DFT results

formula & symmetry & system & method & remark & result \\
\hline
IrPtO$_{4}$ & Cmmm & N$_{\mathrm{O}}$ (next to 1 Ir and 2 Pt), 1/16 substitution & DFT-LDA & doubtful: it includes the strain energy of another functional's geometry & ΔE$_{sub}$ 1.49 eV \\
CaNiZnP$_{2}$ & I$\bar{4}$m2 & (100) facet, d$_{slab}$ = 7.7 Å & PBE+rVV10L & doubtful & mean density of states in a window of roughly ±0.2 eV centred on E$_{F}$ 0.497 states/eV per atom \\